DFT results

Q: What does r²SCAN give for RhScY (space group Pnma)?
A: The Y 4d electron count per atom (filled states) is 2.0, the band center ε_4d − EF of occupied Y states is -1.96 eV, the Sc 3d electron count per atom (filled states) is 1.8, the band center ε_3d − EF of occupied Sc states is -1.95 eV, the Rh 4d electron count per atom (filled states) is 8.4 and the band center ε_4d − EF of occupied Rh states is -2.73 eV.

Q: What does r²SCAN give for Ce2N2H (space group P-3m1)?
A: The Ce 5d electron count per atom (filled states) is 1.6, the band center ε_5d − EF of occupied Ce states is -3.47 eV, the Ce 4f electron count per atom (filled states) is 1.0, the band center ε_4f − EF of occupied Ce states is -1.32 eV, the N 2p electron count per atom (filled states) is 3.8 and the band center ε_2p − EF of occupied N states is -3.03 eV.

Task: estimate the r2SCAN+U+rVV10 result for CrF3·2H2O (space group P21/c).
Answer: F 2p electron count per atom (filled states) 5.6 and F 2p-band center vs. VBM (occupied states) -3.54 eV

Q: What does r2SCAN+rVV10 give for Rb2TeBr2Cl4 (space group I4/m)?
A: The Rb 4p electron count per atom (filled states) is 6.0, the Rb 4p-band center vs. VBM (occupied states) is -9.66 eV, the Te 5s electron count per atom (filled states) is 2.0, the Te 5s-band center vs. VBM (occupied states) is -10.75 eV, the Te 5p electron count per atom (filled states) is 2.7 and the Br 4p electron count per atom (filled states) is 5.4.

Q: What does r²SCAN give for CrHf2B6 (space group P6/mmm)?
A: The Hf 5d electron count per atom (filled states) is 3.0, the band center ε_5d − EF of occupied Hf states is -4.23 eV, the Cr 3d electron count per atom (filled states) is 4.9, the band center ε_3d − EF of occupied Cr states is -2.51 eV, the B 2p electron count per atom (filled states) is 2.5 and the band center ε_2p − EF of occupied B states is -5.22 eV.

Task: estimate the r²SCAN result for AuRh2Sc2 (space group P4/mbm).
Answer: Sc 3d electron count per atom (filled states) 1.7, band center ε_3d − EF of occupied Sc states -2.58 eV, Rh 4d electron count per atom (filled states) 8.5, band center ε_4d − EF of occupied Rh states -2.51 eV, Au 5d electron count per atom (filled states) 9.6 and band center ε_5d − EF of occupied Au states -4.73 eV

Q: What does r2SCAN+rVV10 give for C6H15BrN2O4 (space group P21)?
A: The C 2p electron count per atom (filled states) is 2.6, the C 2p-band center vs. VBM (occupied states) is -4.64 eV, the H 1s electron count per atom (filled states) is 0.6, the H 1s-band center vs. VBM (occupied states) is -5.56 eV, the O 2p electron count per atom (filled states) is 4.7 and the O 2p-band center vs. VBM (occupied states) is -2.85 eV.

Q: What does r²SCAN give for Zn2Ag4Ba (space group I4/mmm)?
A: The Ba 5p electron count per atom (filled states) is 6.0, the band center ε_5p − EF of occupied Ba states is -13.73 eV, the Ag 4d electron count per atom (filled states) is 9.9, the band center ε_4d − EF of occupied Ag states is -5.04 eV, the Zn 3d electron count per atom (filled states) is 10 and the band center ε_3d − EF of occupied Zn states is -7.42 eV.

Task: estimate the r²SCAN result for Au3AgHf2 (space group P4mm).
Answer: Hf 5d electron count per atom (filled states) 3.2, band center ε_5d − EF of occupied Hf states -3.31 eV, Ag 4d electron count per atom (filled states) 9.7, band center ε_4d − EF of occupied Ag states -5.96 eV, Au 5d electron count per atom (filled states) 9.5 and band center ε_5d − EF of occupied Au states -5.78 eV

Task: estimate the r²SCAN result for La2GeS5 (space group P21/c).
Answer: La 5d electron count per atom (filled states) 1.7, La 4f electron count per atom (filled states) 0.2, La 4f-band center vs. VBM (occupied states) -1.28 eV, Ge 4s electron count per atom (filled states) 1.2, Ge 4s-band center vs. VBM (occupied states) -9.92 eV and Ge 4p electron count per atom (filled states) 2.2

Task: estimate the r2SCAN+U result for ReFeNa2O6 (space group R-3).
Answer: Fe 3d electron count per atom (filled states) 5.6, Fe 3d-band center vs. VBM (occupied states) -5.54 eV, Re 5d electron count per atom (filled states) 3.8, Re 5d-band center vs. VBM (occupied states) -5.07 eV, O 2p electron count per atom (filled states) 5.0 and O 2p-band center vs. VBM (occupied states) -2.43 eV

Task: estimate the r2SCAN+rVV10 result for AuKTe3 (space group C2/c).
Answer: K 3p electron count per atom (filled states) 6.0, K 3p-band center vs. VBM (occupied states) -14.16 eV, Au 5d electron count per atom (filled states) 9.7, Au 5d-band center vs. VBM (occupied states) -3.89 eV, Te 5s electron count per atom (filled states) 1.9 and Te 5s-band center vs. VBM (occupied states) -11.06 eV

Q: What does r²SCAN give for CaMgIn2 (space group Fm-3m)?
A: The In 5s electron count per atom (filled states) is 1.6, the band center ε_5s − EF of occupied In states is -5.39 eV, the In 5p electron count per atom (filled states) is 2.7 and the band center ε_5p − EF of occupied In states is -2.36 eV.

Q: What does r²SCAN give for Sm4Mg3Co2 (space group P2/m)?
A: The Sm 5d electron count per atom (filled states) is 2.6, the band center ε_5d − EF of occupied Sm states is -1.50 eV, the Co 3d electron count per atom (filled states) is 7.9 and the band center ε_3d − EF of occupied Co states is -1.93 eV.

Task: estimate the r²SCAN result for La2Rh3PdSb4 (space group P-4m2).
Answer: La 5d electron count per atom (filled states) 2.1, band center ε_5d − EF of occupied La states -2.41 eV, La 4f electron count per atom (filled states) 0.2, band center ε_4f − EF of occupied La states -1.72 eV, Rh 4d electron count per atom (filled states) 8.5 and band center ε_4d − EF of occupied Rh states -2.63 eV

Task: estimate the r²SCAN result for Pa2LiKS5 (space group I4/mcm).
Answer: K 3p electron count per atom (filled states) 6.0, K 3p-band center vs. VBM (occupied states) -14.76 eV, Pa 6d electron count per atom (filled states) 2.5, Pa 5f electron count per atom (filled states) 1.7, Pa 5f-band center vs. VBM (occupied states) -1.87 eV and S 3p electron count per atom (filled states) 4.6

Task: estimate the r²SCAN result for SnMg (space group C2/m).
Answer: Sn 5s electron count per atom (filled states) 1.7, band center ε_5s − EF of occupied Sn states -7.14 eV, Sn 5p electron count per atom (filled states) 3.4 and band center ε_5p − EF of occupied Sn states -2.77 eV

Q: What does r²SCAN give for RbCsAt2O6 (space group Pm)?
A: The O 2p electron count per atom (filled states) is 5.0 and the O 2p-band center vs. VBM (occupied states) is -2.09 eV.

Task: estimate the r²SCAN result for Al2Co2Y (space group I4/mmm).
Answer: Y 4d electron count per atom (filled states) 2.0, band center ε_4d − EF of occupied Y states -2.26 eV, Co 3d electron count per atom (filled states) 8.0, band center ε_3d − EF of occupied Co states -1.46 eV, Al 3p electron count per atom (filled states) 2.3 and band center ε_3p − EF of occupied Al states -2.67 eV

Q: What does r²SCAN give for In2ZrHf (space group Cmmm)?
A: The In 5p electron count per atom (filled states) is 2.3 and the band center ε_5p − EF of occupied In states is -2.99 eV.

Task: estimate the r²SCAN result for In5PdLa3 (space group P-62m).
Answer: La 5d electron count per atom (filled states) 2.1, band center ε_5d − EF of occupied La states -1.90 eV, La 4f electron count per atom (filled states) 0.1, band center ε_4f − EF of occupied La states -1.52 eV, Pd 4d electron count per atom (filled states) 9.2 and band center ε_4d − EF of occupied Pd states -3.22 eV

Task: estimate the r2SCAN+rVV10 result for Tl2Sc2NpS6 (space group C2/m).
Answer: Tl 6s electron count per atom (filled states) 1.9, Tl 6s-band center vs. VBM (occupied states) -4.07 eV, Tl 6p electron count per atom (filled states) 0.9, Sc 3d electron count per atom (filled states) 1.6, Np 6d electron count per atom (filled states) 2.4 and Np 5f electron count per atom (filled states) 3.9

Task: estimate the r2SCAN+rVV10 result for Tl2CsBr4 (space group Cmcm).
Answer: Cs 5p electron count per atom (filled states) 6.0, band center ε_5p − EF of occupied Cs states -7.66 eV, Tl 6s electron count per atom (filled states) 1.8, band center ε_6s − EF of occupied Tl states -4.23 eV, Tl 6p electron count per atom (filled states) 1.0 and Br 4p electron count per atom (filled states) 5.4

Q: What does r2SCAN+rVV10 give for B2 BaTe?
A: The Ba 5p electron count per atom (filled states) is 6.0, the Ba 5p-band center vs. VBM (occupied states) is -13.59 eV, the Te 5s electron count per atom (filled states) is 1.9, the Te 5s-band center vs. VBM (occupied states) is -10.01 eV, the Te 5p electron count per atom (filled states) is 5.4 and the Te 5p-band center vs. VBM (occupied states) is -1.70 eV.

Q: What does r²SCAN give for Ga5Cu (space group Cmmm)?
A: The Cu 3d electron count per atom (filled states) is 9.7, the band center ε_3d − EF of occupied Cu states is -4.11 eV, the Ga 4s electron count per atom (filled states) is 1.2, the band center ε_4s − EF of occupied Ga states is -5.90 eV, the Ga 4p electron count per atom (filled states) is 1.9 and the band center ε_4p − EF of occupied Ga states is -4.12 eV.

Task: estimate the r²SCAN result for In2AuHf (space group P4/mmm).
Answer: In 5p electron count per atom (filled states) 2.2 and band center ε_5p − EF of occupied In states -3.76 eV

Task: estimate the r2SCAN+rVV10 result for C14H8AsF8N3S (space group C2/c).
Answer: As 4p electron count per atom (filled states) 0.9, As 4p-band center vs. VBM (occupied states) -7.10 eV, N 2p electron count per atom (filled states) 3.4, N 2p-band center vs. VBM (occupied states) -3.71 eV, S 3p electron count per atom (filled states) 2.6 and S 3p-band center vs. VBM (occupied states) -5.09 eV

Q: What does r²SCAN give for NbZrHf2 (space group P4/mmm)?
A: The Hf 5d electron count per atom (filled states) is 3.0, the band center ε_5d − EF of occupied Hf states is -1.41 eV, the Zr 4d electron count per atom (filled states) is 3.1, the band center ε_4d − EF of occupied Zr states is -1.30 eV, the Nb 4d electron count per atom (filled states) is 4.4 and the band center ε_4d − EF of occupied Nb states is -1.48 eV.

Q: What does r²SCAN give for NbRh3Ba4O12 (space group R-3m)?
A: The O 2p electron count per atom (filled states) is 5.0 and the band center ε_2p − EF of occupied O states is -3.50 eV.

Q: What does r²SCAN give for AgCa2Si2 (space group C2/m)?
A: The Ag 4d electron count per atom (filled states) is 9.8, the band center ε_4d − EF of occupied Ag states is -5.30 eV, the Si 3p electron count per atom (filled states) is 3.7 and the band center ε_3p − EF of occupied Si states is -2.29 eV.

Task: estimate the r²SCAN result for VPd3Pt4 (space group I4/mmm).
Answer: V 3d electron count per atom (filled states) 3.7, band center ε_3d − EF of occupied V states -2.53 eV, Pd 4d electron count per atom (filled states) 9.2, band center ε_4d − EF of occupied Pd states -2.95 eV, Pt 5d electron count per atom (filled states) 8.9 and band center ε_5d − EF of occupied Pt states -3.45 eV

Q: What does r²SCAN give for W2O11P2 (space group P21/m)?
A: The W 5d electron count per atom (filled states) is 3.1, the W 5d-band center vs. VBM (occupied states) is -4.17 eV, the P 3p electron count per atom (filled states) is 1.0, the P 3p-band center vs. VBM (occupied states) is -5.37 eV, the O 2p electron count per atom (filled states) is 4.9 and the O 2p-band center vs. VBM (occupied states) is -2.78 eV.